Computed values

Chemical (antisite) disorder in niobium disilicide [P6_222] (LRO parameter 0.76, ordered = 1, random = 0) was studied in PBEsol, where its volumetric mass density equals 5.57 g/cm^3 and its volumetric strain with respect to the ideal crystal with an equal number of sites (error bar of at least 0.5 percentage points) equals 2.6 %.
solid Ir(C6H10)(C5H5) (C6H10 has SMILES C=CCCC=C) (molecular crystal, space group Pc, 2 formula units per primitive cell, hypothetical packing copied from the Co analogue, an ordered model of a disordered crystal) was studied in rev-vdW-DF2, where its dens. equals 2.371 g/cm^3 and its lattice parameter along the unique axis equals 12.819 angstrom.
substoichiometric polar Pca2_1 Hf0.25Zr0.75O2 with uncompensated oxygen vacancies occupying 1.56% of the O sublattice (fully relaxed Zr24Hf8O63 supercell, one special quasi-random structure) was studied in r2SCAN+rVV10, where its crystallographic density equals 7.137 g/cm^3 and its effective polar phonon frequency equals 311 cm⁻¹.
Within rev-vdW-DF2, solid Cu3(C5H4F3N2)3 (C5H4F3N2 has SMILES Cc1cc(C(F)(F)F)n[n-]1) (molecular crystal, space group Cc, 2 formula units per primitive cell) is found to have a dens. of 2.128 g/cm^3 and a lattice parameter along the unique axis of 22.249 angstrom.
Within r2SCAN+rVV10, Mg and Hf co-doped wurtzite AlN (8.33% and 8.33% of cation sites, respectively) ((0001) film, +1% biaxial strain, one Al40Mg4Hf4N48 SQS) is found to have a crystallographic density of 4.025 g/cm^3, an effective IR-active phonon frequency for E ⊥ c of 630 cm⁻¹ and an effective frequency of polar phonons polarized along c of 537 cm⁻¹.
Within r2SCAN+rVV10, Y/F co-substituted tetragonal Hf0.5Zr0.5O2 of space group P42/nmc, with Y on 6.25% of cation sites and F on 3.12% of anion sites (fully relaxed Hf15Zr15Y2O62F2 supercell, one special quasi-random structure) is found to have a crystallographic density of 8.096 g/cm^3 and an effective polar phonon frequency of 197 cm⁻¹.
Within r2SCAN+rVV10, w-GaN with mutually compensating cation and nitrogen vacancies (2.08% and 2.08% of the respective sublattices) (Ga47N47 supercell, zero stress) is found to have a crystallographic density of 5.981 g/cm^3, an effective IR-active phonon frequency for E ⊥ c of 548 cm⁻¹ and an effective frequency of polar phonons polarized along c of 510 cm⁻¹.
P21/c Hf0.5Zr0.5O2 with 3.12% of the cations replaced by Ca, charge-balanced by O vacancies at 1.56% site concentration (epitaxially strained to the (111) plane of the polar phase at -1% biaxial strain, in its own lowest-energy orientation, single Zr16Hf15CaO63 SQS) was studied in r2SCAN+rVV10 (remark: the monoclinic phase is strongly distorted), where its crystallographic density equals 7.712 g/cm^3 and its effective polar phonon frequency equals 287 cm⁻¹.
Within r2SCAN+rVV10, tetragonal ZrO2 in P42/nmc with Al at 3.12% and Ga at 3.12% of the cation sites and O vacancies at 1.56% of the O sites for charge neutrality (fully relaxed Zr30AlGaO63 supercell, one special quasi-random structure) is found to have a crystallographic density of 5.981 g/cm^3 and an effective polar phonon frequency of 224 cm⁻¹.
Within r2SCAN+rVV10, Pca2₁ ZrO2 with 12.5% Ti on the cation sites ((111) film, 0% biaxial strain, one Zr28Ti4O64 SQS) is found to have a crystallographic density of 5.870 g/cm^3 and an effective polar phonon frequency of 280 cm⁻¹.
solid Ga(C9H15N2)(Me)2 (C9H15N2 has SMILES CC(C)(C)NCc1ccc[n-]1) (hypothetical molecular crystal isostructural with its aluminum counterpart, space group P21/c, 4 formula units per primitive cell) was studied in rev-vdW-DF2, where its dens. equals 1.315 g/cm^3 and its lattice parameter along the unique axis equals 12.716 angstrom.
Within PBEsol, a random distribution of interstitial nitrogen in molybdenum [Im-3m] (6.0 for every 100 atomic sites of the perfect crystal) is found to have a volumetric mass density of 10.3 g/cm^3 and a volumetric strain with respect to the ideal crystal with an equal number of sites (error bar of at least 0.5 percentage points) of 2.9 %.
wurtzite Al0.75Sc0.25N containing 16.7 at.% yttrium relative to total cations ((0001) film, -1% biaxial strain, one Al28Sc12Y8N48 SQS) was studied in r2SCAN+rVV10, where its crystallographic density equals 3.793 g/cm^3, its effective IR-active phonon frequency for E ⊥ c equals 569 cm⁻¹ and its effective frequency of polar phonons polarized along c equals 460 cm⁻¹.
Within PBEsol, randomly distributed Si vacancies in tungsten silicide [I4/mmm] (concentration 18% on the silicon sublattice, 12.2 per 100 sites overall) (remark: a cell changed shape, which a film might not allow) is found to have a volumetric mass density of 9.91 g/cm^3 and a volumetric strain with respect to the ideal crystal with an equal number of sites (error bar of at least 0.5 percentage points) of -3.9 %.
Within rev-vdW-DF2, solid Ba(C13H25N2)2 (C13H25N2 has SMILES CC(=CC(C)=NC(C)(C)C)[N-]C(C)(C)C) (molecular solid crystallizing in P21/c, primitive cell containing 4 formula units) is found to have a dens. of 1.297 g/cm^3 and a lattice parameter along the unique axis of 11.713 angstrom.
amorphous sp²-bonded BN was studied in r2SCAN+rVV10 (remark: the glass is a bond-switching model), where its mass-to-volume ratio equals 2.14 g/cm^3.
Within r2SCAN+rVV10, Al0.75Sc0.25N (wurtzite, anion-site occupancy: C 2.08%, O 2.08%) (fully relaxed Al36Sc12CN46O supercell, one special quasi-random structure) is found to have a crystallographic density of 3.365 g/cm^3, an effective IR-active phonon frequency for E ⊥ c of 627 cm⁻¹ and an effective frequency of polar phonons polarized along c of 497 cm⁻¹.
solid Cu(C10H19N2)2 (C10H19N2 has SMILES C[N-]C(C)=CC(C)=NCC(C)C) (molecular solid crystallizing in C2/c, primitive cell containing 2 formula units) was studied in rev-vdW-DF2, where its dens. equals 1.239 g/cm^3 and its lattice parameter along the unique axis equals 8.249 angstrom.
Within r2SCAN+rVV10, monoclinic (P21/c) ZrO2 with La on 6.25% of the cation sites and Ta on 6.25% of the cation sites (clamped to the polar phase's (001) plane at 0% biaxial strain, in its own lowest orientation, one quasi-random Zr28La2Ta2O64 cell) is found to have a crystallographic density of 6.204 g/cm^3 and an effective polar phonon frequency of 333 cm⁻¹.
Within r2SCAN+rVV10, Ca and Ti co-doped wurtzite AlN (8.33% and 8.33% of cation sites, respectively) ((0001) film, +1% biaxial strain, one Al40Ca4Ti4N48 SQS) is found to have a crystallographic density of 3.272 g/cm^3, an effective IR-active phonon frequency for E ⊥ c of 610 cm⁻¹ and an effective frequency of polar phonons polarized along c of 536 cm⁻¹.
Within r2SCAN+rVV10, monoclinic (P21/c) Hf0.5Zr0.5O2 with Ge on 6.25% of the cation sites (clamped to the polar phase's (001) plane at -2% biaxial strain, in its own lowest orientation, one quasi-random Hf15Zr15Ge2O64 cell) is found to have a crystallographic density of 8.036 g/cm^3 and an effective polar phonon frequency of 358 cm⁻¹.
wurtzite AlN containing 8.33 at.% yttrium relative to total cations ((0001) film, +3% biaxial strain, one Al44Y4N48 SQS) was studied in r2SCAN+rVV10, where its crystallographic density equals 3.390 g/cm^3, its effective IR-active phonon frequency for E ⊥ c equals 589 cm⁻¹ and its effective frequency of polar phonons polarized along c equals 533 cm⁻¹.
Within PBEsol, a-Ti36W54N10 (from a melt-quench simulation) (remark: its elements have begun to separate, so it may depend on the cell's size; a learned potential made the glass) is found to have a mass-to-volume ratio m/V of 13.0 g/cm^3.
monoclinic (P21/c) ZrO2 with Ta on 12.5% of the cation sites and compensating vacancies on 3.12% of the cation sites (stress-free, one quasi-random Zr27Ta4O64 cell) was studied in r2SCAN+rVV10, where its crystallographic density equals 6.322 g/cm^3 and its effective polar phonon frequency equals 344 cm⁻¹.